Computed values

Formula, Symmetry, Case, Theory, Remark, "E_ads per Cl atom (vs. ½ Cl2, negative = exothermic, ZPE excluded) [eV]"
IrAl, Pm-3m, "free-standing 1.06 nm thick (110) film, 5 atomic layers, with 7.9 Cl atoms/nm² adsorbed in an ordered layer on the top face", RPBE on rescaled r2SCAN geometries, not checked against measurements; the adsorbed atoms are so close that they probably repel and overlap, -1.35
TiSi2, #70, "freestanding 0.64-nm-thick (001)-oriented thin film, thickness of 3 atomic layers, top surface covered by an ordered layer of adsorbed chlorine at 5.1 atoms nm⁻², lattice parameters ordered a < b < c", RPBE on rescaled r2SCAN geometries, not checked against measurements, -2.30
NiSi2, #225, "freestanding 1.24-nm-thick (111)-oriented thin film, 12-atomic-layer slab, Si-terminated on both sides, unrelaxed spacing of 0.78 Å to the subsurface Ni layer, ordered Cl adlayer of 8 atoms/nm² on the top surface", DFT (r2SCAN), not checked against measurements, -2.08
Cu, #225, "freestanding 0.72-nm-thick (100)-oriented thin film, 4 atomic planes, ordered array of 7.8 Cl adatoms per nm² on the upper surface", DFT (r2SCAN), not checked against measurements, -2.26